Computed values

* an extra Ir atom in amorphous ZrSiO4, charge -1, Fermi level at mid-gap, mean over cells' lowest sites: HSE06 on r²SCAN geometries (remark: not checked against measurements; a learned potential made the glass) solution energy (against a free Ir atom) -1.81 eV
* glassy TiSi2O6, one NO molecule, lowest-energy site in one cell, centered 2.92 Å from the nearest atom of the pristine glass, shortest contact N–O 2.69 Å: rev-vdW-DF2 on r²SCAN+rVV10 geometries (remark: not checked against measurements; a learned potential made the glass; the search can miss sites where the gas takes an electron or reacts) solution energy (from the free gas, negative if bound) -0.34 eV
* an extra Ir atom in amorphous TiSi2O6, charge -1, Fermi level at mid-gap, mean over cells' lowest sites: HSE06 on r²SCAN geometries (remark: not checked against measurements; a learned potential made the glass; the glass settled further in some cells) solution energy (against a free Ir atom) -1.59 eV
* RuAl (Pm-3m), Cr substituting for Ru (Cr_Ru), chemical-potential range limited by precipitation of the pure elements or by vacancies forming spontaneously, without other compounds as competing phases: RPBE on r²SCAN geometries (remark: not checked against measurements) solution energy (Ru-rich, Cr from bulk Cr) 0.83 eV, solution energy (Al-rich, Cr from bulk Cr) -0.44 eV
* MoSi2 (I4/mmm), P trapped at a vacancy of Si, P next to 5 Mo and 9 Si, including the vacancy's formation, P taken from P2 gas, removed Si referred to the pure element: RPBE on rescaled r²SCAN geometries (remark: not checked against measurements; vacancy energies converge slowly with the cell's size in this crystal) solution energy (without zero-point energy) -0.34 eV, solution energy (with zero-point energy from r2SCAN) -0.31 eV
* glassy GeO2, one NH3 molecule, lowest-energy site in one cell, centered 2.49 Å from the nearest atom of the pristine glass, shortest contact H–O 1.98 Å: PBE0-D3(BJ) on r²SCAN+rVV10 geometries (remark: not checked against measurements; a learned potential made the glass) solution energy (from the free gas, negative if bound) -1.09 eV
* ZrC (Fm-3m), Os substituting for Zr (Os_Zr): optB86b-vdW on r²SCAN geometries (remark: not checked against measurements) solution energy (against bulk Os and bulk Zr) 4.26 eV
* Ni2Al3 (P-3m1), Ru on Al's site, the lowest of the inequivalent sites: PBEsol on r²SCAN geometries (remark: not checked against measurements) solution energy (against bulk Ru and bulk Al) 2.07 eV
* Ta2AlC (P6_3/mmc), Sn substituting for C (Sn_C): r2SCAN meta-GGA (remark: not checked against measurements) solution energy (against bulk Sn and diamond) 9.49 eV
* MoP (P-6m2), Au substituting for Mo (Au_Mo), chemical-potential range limited by precipitation of the pure elements or by vacancies forming spontaneously, without other compounds as competing phases: r2SCAN meta-GGA (remark: not checked against measurements) solution energy (Mo-rich, Au from bulk Au) 3.67 eV, solution energy (P-rich, Au from bulk Au) 2.26 eV
* ZrB2 (P6/mmm), Sb substituting for Zr (Sb_Zr): r2SCAN meta-GGA (remark: not checked against measurements; may not be converged with the cell's size) solution energy (against bulk Sb and bulk Zr) 7.83 eV
* glassy Y2O3, one He atom, lowest-energy site in one cell, centered 1.78 Å from the nearest atom of the pristine glass, shortest contact He–O 2.42 Å: r²SCAN on r²SCAN+rVV10 geometries (remark: not checked against measurements; a learned potential made the glass; bonds of the glass change; counted from a lower form of the glass) solution energy (from the free gas, negative if bound) 0.30 eV
* TiSi (Pnma), Hf on Si's site: PBEsol on r²SCAN geometries (remark: not checked against measurements) solution energy (against bulk Hf and bulk Si) 3.83 eV
* Al3Sc (Pm-3m), K substituting for Sc (K_Sc), chemical-potential range limited by precipitation of the pure elements or by vacancies forming spontaneously, without other compounds as competing phases: r2SCAN meta-GGA (remark: not checked against measurements) solution energy (Al-rich, K from bulk K) 2.24 eV, solution energy (Sc-rich, K from bulk K) 4.21 eV
* Nb2N (P-31m), F interstitial (F_i), lowest-energy site, F coordinated by 4 Nb and 3 N, relative to gas-phase F2: r2SCAN meta-GGA (remark: not checked against measurements) solution energy (without zero-point energy) -0.87 eV, solution energy (with zero-point energy) -0.81 eV
* NiSi2 (Fm-3m), vanadium substituting for Si, chemical-potential range limited by precipitation of the pure elements or by vacancies forming spontaneously, without other compounds as competing phases: optB86b-vdW on r²SCAN geometries (remark: not checked against measurements) solution energy (Ni-rich, V from bulk V) -0.14 eV, solution energy (Si-rich, V from bulk V) 0.35 eV